Computed values

| Compound | Case | Method | Remark | r(Ru-I) at the TS, bond formed [Å] | Ru–I distance at the saddle point, shorter of two bonds broken by the reaction [Å] | Ru-I distance at the transition state, a bond that the reaction breaks, longer of two [Å] | Lower bound for the TS imaginary mode (magnitude) [1/cm] |
|---|---|---|---|---|---|---|---|
| Ru(0001) with a terrace I coverage of 1.0 nm⁻² | etch step *Ru + *I → RuI(g) (the Ru is an adatom, and takes I from the terrace), 1.01 nm² cell | r²SCAN+rVV10 | the saddle covers only part of the step | 4.40 | 2.68 | 3.30 | 51 |